We ran DFT-PBEsol on BeHgMgS3 (Imm2) (-3% biaxial strain in the (001) plane) and found that its strain energy is 8.785 meV/atom and its average in-plane stress (tensile positive) is -2.406 GPa.